Relaxed structures from a DFT study of CoCp2 adsorbed on β-Si3N4(0001) with 6.0 NH2 and 6.0 NH per nm²

They can include metastable forms and reference structures, such as a clean host or a free molecule. Learned potentials proposed many of the starting structures, and made any amorphous part.

A slab (C10CoH55N69Si45, net moment 1 μB), relaxed in r2SCAN+rVV10 with the first 60 atoms held:
180
Lattice="13.1581 0 0 -6.5791 11.3953 0 0 0 30" pbc="T T F"
H 10.907 0.976 5
H 6.859 1.361 5
H 1.971 1.461 5
H 4.328 4.775 5
H 0.28 5.159 5
H 8.55 5.26 5
H -2.251 8.573 5
H 6.859 8.957 5
H 1.971 9.058 5
H 4.546 1.866 5.36
H -0.657 2.727 5.36
H 9.268 3.005 5.359
H -2.033 5.664 5.36
H 5.922 6.525 5.36
H 2.689 6.803 5.359
H 4.546 9.463 5.36
H -0.657 10.323 5.36
H -3.89 10.602 5.359
N 8.772 0 6.197
Si 10.487 0.212 6.197
Si 7.731 1.379 6.197
Si 1.52 2.207 6.197
N -0.203 2.392 6.197
N 4.609 2.426 6.197
N 8.752 2.779 6.197
N 2.193 3.798 6.197
Si 3.908 4.011 6.197
Si 1.152 5.177 6.197
Si 8.099 6.006 6.197
N -1.97 6.225 6.197
N 6.376 6.191 6.197
N 2.173 6.577 6.197
N -4.386 7.597 6.197
Si -2.672 7.809 6.197
Si 7.731 8.975 6.197
Si 1.52 9.804 6.197
N -0.203 9.989 6.197
N 4.609 10.023 6.197
N -4.406 10.375 6.197
N 4.386 0 7.649
N 10.985 1.02 7.649
N 1.97 1.372 7.649
N 6.782 1.406 7.649
Si 5.059 1.591 7.649
Si -1.152 2.42 7.649
Si 9.251 3.586 7.649
N -2.193 3.799 7.649
N 4.406 4.818 7.649
N 0.203 5.205 7.649
N 8.549 5.171 7.649
Si -1.52 5.389 7.649
Si 5.427 6.218 7.649
Si 2.672 7.384 7.649
N 4.386 7.597 7.649
N -2.173 8.617 7.649
N 1.97 8.969 7.649
N 6.782 9.003 7.649
Si 5.059 9.188 7.649
Si -1.152 10.017 7.649
Si -3.908 11.183 7.649
N 8.772 0 9.13
Si 10.493 0.201 9.103
Si 7.738 1.391 9.102
Si 1.505 2.207 9.102
N -0.219 2.392 9.095
N 4.617 2.412 9.096
N 8.761 2.792 9.094
N 2.192 3.798 9.131
Si 3.913 3.998 9.102
Si 1.159 5.189 9.102
Si 8.085 6.007 9.102
N -1.961 6.212 9.095
N 6.36 6.189 9.095
N 2.181 6.59 9.095
N -4.386 7.597 9.131
Si -2.665 7.797 9.102
Si 7.738 8.987 9.101
Si 1.506 9.805 9.102
N -0.22 9.989 9.096
N 4.617 10.01 9.095
N -4.398 10.39 9.096
N 10.992 1.002 10.556
N 1.95 1.376 10.557
N 6.797 1.421 10.557
Si 5.077 1.588 10.559
Si -1.163 2.409 10.556
Si 9.249 3.602 10.554
N -2.192 3.8 10.646
N 4.408 4.802 10.555
N 0.216 5.22 10.557
N 8.533 5.175 10.555
Si -1.503 5.386 10.556
Si 5.415 6.205 10.555
Si 2.667 7.401 10.556
N 4.386 7.596 10.649
N -2.169 8.599 10.557
N 1.953 8.973 10.556
N 6.794 9.014 10.554
Si 5.074 9.183 10.556
Si -1.163 10.005 10.559
Si -3.915 11.198 10.559
N 4.385 0 10.659
N -0.158 2.424 11.937
N 4.563 2.458 11.939
N 8.758 2.727 11.934
N -2.016 6.249 11.939
N 6.421 6.209 11.937
N 2.173 6.527 11.94
N -0.156 10.016 11.941
N 4.564 10.049 11.939
N -4.411 10.316 11.941
Si 10.479 0.227 12.021
Si 7.73 1.366 12.02
Si 1.535 2.215 12.017
Si 3.897 4.029 12.02
Si 1.143 5.165 12.021
Si 8.115 6.001 12.019
Si -2.685 7.819 12.018
Si 7.717 8.951 12.018
Si 1.54 9.806 12.02
N 8.775 0 12.18
N 2.192 3.803 12.186
N 8.77 7.592 12.184
H 4.144 1.827 12.622
H 9.51 2.689 12.622
H -0.502 3.097 12.621
H -2.432 5.615 12.621
H 2.929 6.486 12.622
H 6.077 6.882 12.62
H 4.145 9.418 12.62
H -3.644 10.246 12.608
H -0.484 10.709 12.614
N 10.919 1.127 13.429
N 6.734 1.3 13.419
N 2.099 1.371 13.413
N 4.334 4.931 13.429
N 0.143 5.095 13.43
N 8.677 5.172 13.428
N -2.247 8.729 13.42
N 6.714 8.867 13.42
N 2.099 8.977 13.431
H 1.81 0.408 13.511
H 11.899 1.325 13.57
H 6.058 2.03 13.579
H 8.361 4.223 13.572
H 5.314 5.12 13.584
H -0.524 5.841 13.566
H 1.783 8.028 13.567
H -1.268 8.939 13.558
H 6.034 9.592 13.587
H 10.476 0.816 14.282
H 7.166 0.995 14.279
H 2.033 1.866 14.291
H 3.871 4.642 14.278
H 0.639 4.88 14.284
H 8.627 5.711 14.281
H -2.7 8.453 14.28
H 7.158 8.552 14.27
H 2.032 9.516 14.283
H -2.266 11.283 14.338
H -5.289 10.501 15.231
C 4.601 0.111 15.353
H 4.078 2.283 15.537
C 4.486 1.391 15.989
H -1.119 9.565 16.07
C -1.348 10.602 16.26
C -5.051 10.654 16.274
H 0.915 1.39 16.61
H -4.302 8.639 16.914
C 1.311 0.469 17.008
Co -3.227 11.298 16.964
C -4.552 9.657 17.168
C 4.913 1.241 17.322
C -1.224 11.274 17.497
H 4.903 2 18.089
C 1.802 0.261 18.312
C -4.323 10.29 18.408
H -0.846 10.854 18.417
H 1.839 0.99 19.106
H -3.896 9.834 19.288

A slab (C10CoH55N69Si45, net moment 1 μB), relaxed in r2SCAN+rVV10 with the first 60 atoms held:
180
Lattice="13.1581 0 0 -6.5791 11.3953 0 0 0 30" pbc="T T F"
H 10.907 0.976 5
H 6.859 1.361 5
H 1.971 1.461 5
H 4.328 4.775 5
H 0.28 5.159 5
H 8.55 5.26 5
H -2.251 8.573 5
H 6.859 8.957 5
H 1.971 9.058 5
H 4.546 1.866 5.36
H -0.657 2.727 5.36
H 9.268 3.005 5.359
H -2.033 5.664 5.36
H 5.922 6.525 5.36
H 2.689 6.803 5.359
H 4.546 9.463 5.36
H -0.657 10.323 5.36
H -3.89 10.602 5.359
N 8.772 0 6.197
Si 10.487 0.212 6.197
Si 7.731 1.379 6.197
Si 1.52 2.207 6.197
N -0.203 2.392 6.197
N 4.609 2.426 6.197
N 8.752 2.779 6.197
N 2.193 3.798 6.197
Si 3.908 4.011 6.197
Si 1.152 5.177 6.197
Si 8.099 6.006 6.197
N -1.97 6.225 6.197
N 6.376 6.191 6.197
N 2.173 6.577 6.197
N -4.386 7.597 6.197
Si -2.672 7.809 6.197
Si 7.731 8.975 6.197
Si 1.52 9.804 6.197
N -0.203 9.989 6.197
N 4.609 10.023 6.197
N -4.406 10.375 6.197
N 4.386 0 7.649
N 10.985 1.02 7.649
N 1.97 1.372 7.649
N 6.782 1.406 7.649
Si 5.059 1.591 7.649
Si -1.152 2.42 7.649
Si 9.251 3.586 7.649
N -2.193 3.799 7.649
N 4.406 4.818 7.649
N 0.203 5.205 7.649
N 8.549 5.171 7.649
Si -1.52 5.389 7.649
Si 5.427 6.218 7.649
Si 2.672 7.384 7.649
N 4.386 7.597 7.649
N -2.173 8.617 7.649
N 1.97 8.969 7.649
N 6.782 9.003 7.649
Si 5.059 9.188 7.649
Si -1.152 10.017 7.649
Si -3.908 11.183 7.649
N 8.772 0 9.132
Si 10.493 0.201 9.103
Si 7.737 1.39 9.103
Si 1.505 2.207 9.104
N -0.219 2.393 9.095
N 4.617 2.413 9.096
N 8.759 2.792 9.094
N 2.193 3.798 9.136
Si 3.914 3.998 9.104
Si 1.158 5.189 9.103
Si 8.085 6.006 9.102
N -1.962 6.211 9.094
N 6.36 6.189 9.095
N 2.181 6.59 9.094
N -4.386 7.597 9.132
Si -2.665 7.797 9.102
Si 7.738 8.987 9.102
Si 1.506 9.805 9.101
N -0.219 9.989 9.094
N 4.617 10.01 9.095
N -4.399 10.389 9.093
N 4.386 0 10.646
N 10.992 1.003 10.558
N 1.948 1.374 10.559
N 6.795 1.423 10.558
Si 5.075 1.587 10.558
Si -1.163 2.41 10.557
Si 9.245 3.601 10.556
N 10.963 3.798 10.646
N 4.412 4.798 10.56
N 0.215 5.22 10.558
N 8.529 5.173 10.556
Si -1.506 5.384 10.553
Si 5.415 6.206 10.556
Si 2.669 7.4 10.554
N 4.387 7.597 10.647
N -2.165 8.597 10.557
N 1.951 8.972 10.555
N 6.794 9.016 10.556
Si 5.074 9.184 10.556
Si -1.163 10.005 10.556
Si -3.911 11.198 10.554
N -0.158 2.434 11.938
N 4.557 2.448 11.942
N 8.755 2.726 11.939
N -2.031 6.244 11.933
N 6.422 6.223 11.937
N 2.189 6.513 11.933
N -0.157 10.022 11.937
N 4.56 10.048 11.938
N -4.392 10.305 11.929
Si 10.478 0.228 12.021
Si 7.724 1.364 12.021
Si 1.534 2.204 12.027
Si 3.898 4.023 12.025
Si 1.144 5.161 12.022
Si 8.116 6.005 12.019
Si -2.683 7.822 12.018
Si 7.723 8.954 12.017
Si 1.538 9.81 12.017
N 8.774 0.003 12.183
N 2.193 3.796 12.205
N 8.772 7.593 12.187
H 4.136 1.815 12.622
H 9.512 2.68 12.62
H -0.499 3.104 12.626
H -2.462 5.611 12.607
H 2.956 6.458 12.601
H 6.087 6.907 12.615
H 4.141 9.416 12.619
H -3.629 10.251 12.604
H -0.494 10.704 12.616
H 1.801 0.354 13.441
N 10.921 1.128 13.43
N 2.08 1.325 13.408
N 6.723 1.292 13.428
N 4.357 4.934 13.424
N 0.131 5.135 13.421
N 8.674 5.171 13.427
H -0.572 5.863 13.45
N -2.235 8.72 13.424
N 6.722 8.893 13.425
N 2.094 8.961 13.412
H 5.34 5.146 13.527
H 1.777 8.006 13.504
H 11.902 1.328 13.563
H 6.049 2.03 13.565
H 8.364 4.22 13.56
H -1.259 8.944 13.552
H 6.054 9.64 13.551
H 10.495 0.796 14.284
H 7.211 1.067 14.283
H 1.935 1.77 14.303
H 3.95 4.631 14.298
H 0.636 5.096 14.298
H 8.612 5.707 14.282
H -2.667 8.414 14.284
H 7.223 8.699 14.282
H 2.009 9.457 14.289
H 2.162 3.661 14.856
H 3.047 6.868 15.065
H 0.412 7.232 15.557
C 1.953 3.629 15.917
H -0.27 3.783 15.982
C 2.578 6.932 16.037
C 1.195 7.148 16.295
C 0.668 3.684 16.506
H 4.002 3.426 16.823
C 2.935 3.506 16.967
Co 1.895 5.311 17.109
C 3.277 6.887 17.293
H 4.34 6.75 17.414
C 1.024 7.085 17.701
C 0.863 3.72 17.917
C 2.258 3.532 18.198
H 0.085 7.152 18.228
C 2.321 6.971 18.319
H 0.083 3.811 18.657
H 2.707 3.499 19.178
H 2.512 6.917 19.379

A slab (C10CoH55N69Si45, net moment 1 μB), relaxed in r2SCAN+rVV10 with the first 60 atoms held:
180
Lattice="13.1581 0 0 -6.5791 11.3953 0 0 0 30" pbc="T T F"
H 10.907 0.976 5
H 6.859 1.361 5
H 1.971 1.461 5
H 4.328 4.775 5
H 0.28 5.159 5
H 8.55 5.26 5
H -2.251 8.573 5
H 6.859 8.957 5
H 1.971 9.058 5
H 4.546 1.866 5.36
H -0.657 2.727 5.36
H 9.268 3.005 5.359
H -2.033 5.664 5.36
H 5.922 6.525 5.36
H 2.689 6.803 5.359
H 4.546 9.463 5.36
H -0.657 10.323 5.36
H -3.89 10.602 5.359
N 8.772 0 6.197
Si 10.487 0.212 6.197
Si 7.731 1.379 6.197
Si 1.52 2.207 6.197
N -0.203 2.392 6.197
N 4.609 2.426 6.197
N 8.752 2.779 6.197
N 2.193 3.798 6.197
Si 3.908 4.011 6.197
Si 1.152 5.177 6.197
Si 8.099 6.006 6.197
N -1.97 6.225 6.197
N 6.376 6.191 6.197
N 2.173 6.577 6.197
N -4.386 7.597 6.197
Si -2.672 7.809 6.197
Si 7.731 8.975 6.197
Si 1.52 9.804 6.197
N -0.203 9.989 6.197
N 4.609 10.023 6.197
N -4.406 10.375 6.197
N 4.386 0 7.649
N 10.985 1.02 7.649
N 1.97 1.372 7.649
N 6.782 1.406 7.649
Si 5.059 1.591 7.649
Si -1.152 2.42 7.649
Si 9.251 3.586 7.649
N -2.193 3.799 7.649
N 4.406 4.818 7.649
N 0.203 5.205 7.649
N 8.549 5.171 7.649
Si -1.52 5.389 7.649
Si 5.427 6.218 7.649
Si 2.672 7.384 7.649
N 4.386 7.597 7.649
N -2.173 8.617 7.649
N 1.97 8.969 7.649
N 6.782 9.003 7.649
Si 5.059 9.188 7.649
Si -1.152 10.017 7.649
Si -3.908 11.183 7.649
N 8.772 0 9.136
Si 10.493 0.2 9.104
Si 7.737 1.39 9.103
Si 1.505 2.208 9.102
N -0.219 2.391 9.095
N 4.617 2.413 9.094
N 8.76 2.792 9.094
N 2.193 3.798 9.132
Si 3.914 3.999 9.102
Si 1.159 5.189 9.102
Si 8.085 6.006 9.102
N -1.962 6.212 9.095
N 6.36 6.19 9.094
N 2.181 6.59 9.093
N -4.386 7.597 9.132
Si -2.664 7.798 9.103
Si 7.737 8.987 9.103
Si 1.505 9.804 9.104
N -0.219 9.989 9.095
N 4.617 10.01 9.096
N -4.399 10.389 9.094
N 4.384 0 10.646
N 10.992 1 10.56
N 1.95 1.375 10.556
N 6.795 1.422 10.559
Si 5.074 1.585 10.554
Si -1.163 2.408 10.556
Si 9.248 3.602 10.554
N -2.192 3.799 10.646
N 4.415 4.798 10.557
N 0.215 5.218 10.556
N 8.53 5.174 10.555
Si -1.504 5.386 10.556
Si 5.416 6.207 10.556
Si 2.668 7.399 10.554
N 4.386 7.597 10.646
N -2.166 8.6 10.558
N 1.948 8.971 10.559
N 6.795 9.019 10.558
Si 5.075 9.184 10.558
Si -1.163 10.007 10.557
Si -3.913 11.198 10.556
N -0.156 2.426 11.936
N 4.549 2.446 11.934
N 8.768 2.715 11.933
N -2.019 6.25 11.938
N 6.422 6.224 11.937
N 2.187 6.507 11.929
N -0.158 10.031 11.938
N 4.557 10.045 11.942
N -4.404 10.323 11.939
Si 10.478 0.225 12.025
Si 7.724 1.364 12.023
Si 1.537 2.207 12.019
Si 3.897 4.023 12.018
Si 1.145 5.156 12.017
Si 8.117 6.012 12.017
Si -2.68 7.825 12.021
Si 7.724 8.961 12.021
Si 1.535 9.801 12.027
N 2.193 3.795 12.187
N -4.385 7.599 12.183
N 2.193 11.393 12.206
H 4.119 1.813 12.608
H 9.537 2.659 12.6
H -0.491 3.109 12.615
H -2.438 5.618 12.619
H 2.95 6.453 12.604
H 6.085 6.906 12.616
H 4.135 9.411 12.621
H -3.646 10.277 12.62
H -0.5 10.7 12.627
N 10.94 1.137 13.421
N 6.714 1.342 13.426
N 2.095 1.373 13.427
N 4.345 4.922 13.424
N 0.143 5.094 13.425
N 8.673 5.162 13.412
H 1.801 7.951 13.442
N -2.237 8.725 13.429
N 2.081 8.922 13.408
N 6.723 8.889 13.428
H 11.923 1.348 13.523
H 6.012 2.071 13.454
H 8.358 4.207 13.507
H 1.785 0.421 13.56
H 5.321 5.146 13.55
H -0.525 5.842 13.551
H -1.256 8.925 13.564
H 6.048 9.627 13.564
H 10.53 0.843 14.297
H 7.223 1.306 14.301
H 2.033 1.908 14.282
H 3.915 4.613 14.285
H 0.644 4.902 14.282
H 8.597 5.66 14.289
H -2.666 8.395 14.283
H 7.211 8.664 14.283
H 1.943 9.367 14.304
H 2.16 11.273 14.819
H 9.715 3.086 15.033
H 7.104 3.469 15.62
C 2.003 11.236 15.888
C 9.28 3.144 16.02
H 6.37 0.039 16.07
C 7.912 3.37 16.329
C 0.754 11.315 16.543
H 4.092 11.002 16.69
C 3.035 11.098 16.888
Co 8.613 1.517 17.102
H 11.085 2.917 17.335
C 10.02 3.069 17.253
C 7.789 3.291 17.741
C 1.022 11.331 17.946
C 2.42 11.111 18.155
C 9.104 3.164 18.314
H 6.868 3.363 18.301
H 6.859 0.035 18.725
H 2.919 11.059 19.11
H 9.329 3.097 19.366
